Simulation summary

gaseous FeF(CO)3, name: tricarbonylfluoroiron
functional: ωB97X-D3(BJ)
remark: a ground state's spin is unsure
R_Fe–F: 1.811 angstrom
Fe(center)–C(ligand) distance: 1.958 angstrom
∠C–Fe–C: 109 °
smallest carbon–iron–fluorine angle: 109 °
widest C–Fe–F angle: 110 °

gaseous FeF(CO)4, name: tetracarbonylfluoroiron
functional: ωB97X-D3(BJ)
R_Fe–F: 1.861 angstrom
shortest central atom–ligand distance d(Fe–C): 1.809 angstrom
maximum centre-to-ligand Fe–C distance: 1.903 angstrom
smallest angle subtended at iron by two bonded carbon atoms: 92 °
largest C–Fe–C bond angle: 163 °
smallest carbon–iron–fluorine angle: 85 °